DFT results

[r²SCAN+D3(BJ)] β-vanadium pentoxide, Ni atom occupying a vanadium lattice site (4-fold site), substitution level 1/8 (remark: doubtful: two programs disagree under rVV10): unit-cell edge length c = 7.083 Å
[r2SCAN meta-GGA] tetragonal CoYSi (space group P4/nmm), Sc atom occupying an Y lattice site, substitution level 1/8 (remark: doubtful: the cells may be in different spin or electronic states, so their differences needn't come from the stated change): unit-cell edge length c = 6.803 Å, ΔV_atom/V_atom = -2.646 %
[r²SCAN+D3(BJ)] 1T-chromium disulfide (remark: doubtful): unit-cell edge length c = 5.923 Å
[r²SCAN+rVV10] triclinic Pt2TeSCl4 (space group P1) (remark: doubtful: two programs disagree under rev-vdW-DF2): unit-cell edge length c = 7.667 Å